1. Hg7STe6 (space group R-3m): SevenNet-0 (machine-learned potential) (remark: without LO-TO splitting) highest-frequency Γ mode without LO–TO splitting 117 cm-1
2. La2YScO8 (lanthanum yttrium scandium oxide) (space group Cm): DFT (r2SCAN) reciprocal of the direction-averaged inverse hole effective mass 1.914 m_0, maximum zone-centre vibrational frequency of the computational cell 879.6 cm-1, formation energy referenced to the Cm phases of LaYO4 and LaScO4 3.002 meV per atom